perovskite-type SrTiO3 in which calcium replaces 2 of the strontium atoms in 8 formula units (one quasi-random cell, stress-free, space group Pmm2, pseudocubic axes a ≤ b ≤ c, single domain at 0 K and fixed strain) was studied in DFT (LDA) (remark: the same calculation in r2SCAN+rVV10 missed its lab check; the perovskite cell's tilts and polarity may come from its cation order; the cell is polar, so this may be a frozen ferroelectric's response; omits the quantum motion that keeps real SrTiO3 non-polar), where its dielectric constant along a between fields of ±1 MV/cm equals 188, its electric-field-induced polarisation in the a direction at 1 MV/cm equals 16.54 μC/cm² and its stored energy density ∫E dP from 0 to 1 MV/cm along a equals 6.64 J/cm³.

perovskite BaTiO3 with 2 Zr for Ti in 8 formula units (one quasi-random cell, stress-free, space group Cm, pseudocubic axes a ≤ b ≤ c, single domain at 0 K and fixed strain) was studied in r2SCAN+rVV10 with PBEsol's Born charges and ε∞ (remark: this method missed its lab check; the cell is polar, so this may be a frozen ferroelectric's response), where its effective dielectric constant along the b axis over a ±1 MV/cm field range equals 47.9, its polarization change ΔP along b under a field of 1 MV/cm applied in the stiffer sense equals 3.77 μC/cm², its stored energy density ∫E dP from 0 to 1 MV/cm along b, on the stiffer side of the P–E curve equals 1.84 J/cm³, its field-induced polarization at 1 MV/cm along b in the softer sense equals 4.54 μC/cm² and its energy-storage density W at E = 1 MV/cm (E ∥ b, softer polarity) equals 2.37 J/cm³.

perovskite SrTiO3 with 2 Er for Ti and 1 O vacancy in 4 formula units (lowest arrangement found, stress-free, space group Pm, pseudocubic axes a ≤ b ≤ c, single domain at 0 K and fixed strain) was studied in DFT (PBEsol) (remark: the same calculation in r2SCAN+rVV10 missed its lab check; omits the quantum motion that keeps real SrTiO3 non-polar), where its dielectric constant along a between fields of ±1 MV/cm equals 26.0, its electric-field-induced polarisation in the a direction at 1 MV/cm equals 2.21 μC/cm² and its stored energy density ∫E dP from 0 to 1 MV/cm along a equals 1.11 J/cm³.

Within DFT (PBEsol), anatase TiO2 ((101) film at +3% biaxial strain, space group C2/m, the ideal anatase cell's axes, single domain at 0 K and fixed strain) (remark: the same calculation in r2SCAN+rVV10 missed its lab check) is found to have a relative permittivity normal to the film between −1 and +1 MV/cm of 46.5, an out-of-plane polarization change ΔP_⊥ under an applied field of 1 MV/cm of 4.03 μC/cm² and an energy stored per unit volume at a through-thickness field of 1 MV/cm of 2.01 J/cm³.